Calculated properties

When NiYGe (P63/mmc, No. 194) is calculated with PET-OMat-S (machine-learned potential), the ΔH_f is -0.77 eV per atom.
We ran PBEsol+SOC on CuCaSb2 (P4/nmm, No. 129) and found that its D(E) averaged from about 0.2 eV below to about 0.2 eV above E_F is 0.454 states/eV per atom.
When FeMn5 (Cm, No. 8) ((100) in-plane biaxial strain of +1.6%) is calculated with r2SCAN meta-GGA (remark: doubtful), the mean nearest-neighbour distance is 2.392 Å, the min. Mn–1NN distance is 2.360 Å and the longest Mn–neighbour distance in the first coordination sphere is 2.506 Å.
We ran HSE06 hybrid DFT on Al3Au3Zr2Sc (Amm2, No. 38) ((001) in-plane biaxial strain of +1%) and found that its mean atomic volume is 18.7 A^3/atom.
When RbVBr6 (F-43m) is calculated with DFT (PBEsol), the mean atomic volume is 32.9 A^3/atom.
When MgHg3S4 (Amm2, No. 38) is calculated with HSE06 hybrid DFT, the longest Hg–neighbour distance in the first coordination sphere is 2.572 Å.
We ran PBE0-1/3 on TlScK2Cl6 (R3, No. 146) (R3-ordered, unlike-pair fraction 80%) (remark: doubtful: it includes the strain energy of another functional's geometry) and found that its relative energy taking the R3 atomic ordering with 100% unlike-species pairs as zero is -2.819 meV per atom.
We ran DFT (PBEsol) on PtNi3Pd8 (P1, No. 1) and found that its D(E) averaged from about 0.4 eV below to about 0.4 eV above E_F is 1.598 states/eV per atom, its spin polarization near E_F is -42.36 % and its largest on-site spin moment is 0.937 Bohr magnetons.
When In7NP6 (I-4m2) is calculated with r2SCAN meta-GGA, the average electron effective mass is 0.06 m0.
We ran HSE06 hybrid DFT on GaInS3 (P61, No. 169) ((0001) in-plane biaxial strain of +2%) and found that its (0001) out-of-plane strain is -1.141 %.
We ran rev-vdW-DF2 on Bi4Hg2Ba (Cmmm, No. 65) and found that its mean atomic volume is 32.0 A^3/atom.
We ran r2SCAN meta-GGA on IrZnF6 (P-31c, No. 163) and found that its K_0 is 48 GPa.
When TaTiBa2O6 (Fm-3m, No. 225) (at p = 1.5 GPa) is calculated with r2SCAN meta-GGA, the a-axis lattice constant is 8.086 Å, the mass per unit volume is 7.532 g/cm^3, the mean nearest-neighbour distance is 2.186 Å, the min. Ti–1NN distance is 2.026 Å, the longest Ti–neighbour distance in the first coordination sphere is 2.026 Å and the relative volume change is -0.818 %.
When C7H7NO2S4 (P21/c, No. 14) is calculated with rMS-RPBEl, the computed minimum vertical band gap is 1.664 eV.
We ran r2SCAN+D3(BJ) on C2I4O2Pt2 (C2/c, No. 15) ((010) in-plane biaxial strain of -1.6%) and found that its strain energy E_s is 0.531 meV per atom and its average of the two in-plane principal stresses (tension taken as positive) is -0.179 GPa.
When Ru2AgSn4 (R-3m) is calculated with PET-MAD-S 1.6 (machine-learned potential), the ΔH_f is 0.03 eV per atom.
We ran HSE06 hybrid DFT on Zr5Sc (Cm, No. 8) (at p = 1 GPa) and found that its mean atomic volume is 23.3 A^3/atom.
We ran DFT (PBEsol) on Cd4PdCa5 (P4/mmm, No. 123) (remark: doubtful: the k-mesh, or the interpolation on it, may be too coarse) and found that its D(E) averaged from about 0.2 eV below to about 0.2 eV above E_F is 0.684 states/eV per atom.
We ran GW (G₀W₀@r2SCAN) on BaSbSe2F (P21/c, No. 14) and found that its computed minimum vertical band gap is 2.490 eV.
We ran PET-MAD-S 1.6+D3(BJ) (machine-learned potential) on C4H10N2O4 (Pccn, No. 56) (+2% (010) biaxial strain, out-of-plane dimension fixed) and found that its strain energy E_s is 0.754 meV per atom and its average of the two in-plane principal stresses (tension taken as positive) is 0.705 GPa.
When BiCoTa3 (P21/m, No. 11) is calculated with r2SCAN meta-GGA, the mass per unit volume is 14.56 g/cm^3, the mean nearest-neighbour distance is 2.531 Å, the a-axis lattice constant is 7.395 Å, the b-axis lattice constant is 3.704 Å, the unit cell dimension c is 7.442 Å and the ∠(a, c) of the conventional cell is 114.9 degrees.
We ran HLE16 on BeCd3S2Se2 (R3m) and found that its hole effective mass (harmonic mean over directions) is 0.637 m0.
When TlLiKAs (R3m, No. 160) is calculated with PBEsol+D3(BJ), the ΔH_f is -0.43 eV per atom.
We ran HSE06 hybrid DFT on ilmenite-type NbLiO3 (R-3, No. 148) (+1.5% axial strain in the [1-100] direction) (remark: doubtful) and found that its hole effective mass (harmonic mean over directions) is 1.714 m0.